Computed values

α-Al$_2$O$_3$ (0001) (hydroxylated, bridging OH: 15.3 nm⁻²), Si atom (in C4H12NSi; bonded to 2 H and N, and to O of the surface) of the adsorbed product of the step O-H* + SiH2(NEt2)2 → O-SiH2(NEt2)* + HNEt2, adsorbed at an areal density of 0.73/nm²
functional: HSE06 ΔSCF on r2SCAN+rVV10 geometries
remark: its lab check passed, but had no case like this; the product may have lower forms
Si 2p3/2 XPS binding energy referred to the vacuum level of the surface before adsorption and calibrated to a single measured peak: 105.55 eV

gas-phase reaction GeH3(NiPr2) → GeH3 + NiPr2
functional: a collision-limit estimate on ωB97M(2)//PBE0-D3(BJ)
remark: not checked against measurements
log10 of the upper limit to the high-pressure-limit rate constant (s⁻¹) at 200 °C: -13.4
log10 of the upper limit to the high-pressure-limit rate constant (s⁻¹) at 300 °C: -7.8
log10 of the upper limit to the high-pressure-limit rate constant (s⁻¹) at 400 °C: -3.9

surface decomposition of MoOCl* to MoCl* + O* on the Si termination of Mo$_3$Si(110)
functional: r2SCAN+rVV10//rev-vdW-DF2
remark: the same calculation in rev-vdW-DF2 missed its lab check; no saddle was found on the path
energy barrier of the proposed pathway from the adsorbed reactant: 0.95 eV

gas-phase reaction Fe(C4H6)(CO)3 → Fe(C4H6)(CO)2 + CO, C4H6: butadiene
functional: PBE0-D3(BJ)
interatomic distance from iron to the carbon atom of the leaving ligand in the reactant: 1.772 Å
total Mayer-Wiberg bond order to the leaving ligand: 0.85
relaxed force constant of the dissociating bond: 302 N/m
QTAIM charge of the leaving ligand in the reactant: -0.17 e
electronic dissociation energy with fragments kept at their geometries in the reactant: 247 kJ mol⁻¹

third saddle point on the path by which the HF$_2$⁻ anion cleaves the Si–N bond of the silicon nitride model compound Si(NH$_2$)(OH)$_2$-N(SiH$_3$)$_2$ in water, 3 further explicit waters, etchant at 1 mol/L, associative path; at this point: H transfer
functional: ωB97M-V/SMD//B3LYP-D4
WBI(Si–N_leaving): 0.42
intrinsic atomic orbital (IAO) charge on the Si center: 1.85 e
q$_{IAO}$(leaving N): -1.19 e

clean NiAl(110), N atom (in C6H18N3Si; bonded to 2 C and Si) of reacted SiH(NMe2)3 (split into C6H18N3Si (on Al and Ni) and H (on Ni)), adsorbed at an areal density of 1.08/nm²
functional: PBEsol ΔSCF on r2SCAN+rVV10 geometries
remark: its lab check passed, but had no case like this; other products may be lower; the hole is probably overscreened in this small cell
N 1s binding energy (referenced to the Fermi level, calibrated to one measured line): 398.95 eV

Hf(OMe)4 adsorbed on Mo(110), with half a layer of O in threefold hollows (2×1), molecular adsorption, coverage 0.89 nm⁻²
functional: r2SCAN+rVV10
total Bader charge summed over the adsorbate atoms, net of nuclear charge: 0.12 e
work function shift upon adsorption: -0.89 eV

amorphous HfSiO4, reaction Hf-O + H2O → Hf-OH + H-O of one molecule with one Hf-O bond, at one 2.01 Å bond picked for a low transition state, with the attacked Hf bonded to 6 O, and the leaving O to 1 Si and 1 Hf at an angle of 103° to the bond, before the molecule comes
functional: r2SCAN+rVV10
remark: a learned potential made the glass
atoms-in-molecules (AIM) charge on the Hf undergoing attack: 2.61 e
Bader charge on the leaving O atom: -1.45 e

3C-silicon carbide in F$\bar{4}$3m, Ta interstitial defect ($\mathrm{Ta_{i}}$)
functional: r2SCAN with HSE06 band edges
remark: a lower state may be missing; spin-orbit coupling matters here, and is left out; less sure for a partly filled d or f shell
(2+/1+) level relative to the valence band maximum: 1.69 eV
(2+/1+) level's depth below the conduction band minimum: 0.54 eV
(1+/0) level relative to the valence band maximum: 2.06 eV
(1+/0) level's depth below the conduction band minimum: 0.17 eV

the reaction N2H4* + F* → NH2NH* + HF* on Ir(211)
functional: rev-vdW-DF2
nitrogen-hydrogen distance in the activated complex (bond being broken): 1.42 Å
H-F bond length in the transition state (forming bond): 1.07 Å
magnitude of the imaginary vibrational wavenumber at the saddle point, slab kept rigid: 87 cm^-1
net Bader charge of the adsorbate at the transition state: -0.29 e
zero-point energy correction to the forward activation energy: -0.10 eV

atomic H adsorbed on fluorinated rutile TiO2(110), with 5.2 terminal F and 5.2 bridging F per nm², coverage 0.87 per nm²
functional: r2SCAN+rVV10
remark: a self-trapped state could be lower; the gap nearly closes, so it's sensitive to the cell and method; the surface is metastable, as it has a lower form
min. d(H–F), adsorbate H to surface F: 1.01 Å

amorphous oxide with a metal composition of In:Ga:Zn = 5:1:3, Ga atom (bonded to 4 O; 3.06 Å from the defect) at interstitial H (charge -1; as H on metal; nearest metals Zn at 1.7 Å, Ga at 1.7 Å, Zn at 2.8 Å, Zn at 2.9 Å and Ga at 3.1 Å)
functional: LAK on r2SCAN geometries
remark: such values missed their lab check; a learned potential made the glass; usually not the lowest form at this charge; includes a lasting rearrangement of the glass
C_Q (e²qQ/h) of ⁷¹Ga: -10.0 MHz